Calculated properties

- ordered Ga0.75Al0.25P (P-43m, cubic), manganese replacing gallium, chemically ordered alloy: r2SCAN meta-GGA nearest-neighbour distance dNN of Mn (neighbour: P), charge +1 2.31 Å, off-center distance of the Mn dopant, charge state +1 0.05 Å, nearest-neighbour distance dNN of Mn (neighbour: P), charge 0 2.36 Å, off-center distance of the Mn dopant, charge state 0 0.00 Å, nearest-neighbour distance dNN of Mn (neighbour: P), charge -1 2.40 Å, off-center distance of the Mn dopant, charge state -1 0.01 Å